When an interstitial W atom (Wᵢ) in zincblende InP (space group No. 216) is calculated with DD-RSH-CAM (remark: a lower state may be missing; spin-orbit coupling matters here, and is left out; less sure for a partly filled d or f shell; this method missed its lab check), the charge-state transition level (2+/3+) referenced to the VBM is 0.42 eV, the charge-state transition level (2+/3+) under the CBM is 1.03 eV, the charge-state transition level (+/2+) referenced to the VBM is 1.01 eV and the charge-state transition level (+/2+) under the CBM is 0.44 eV.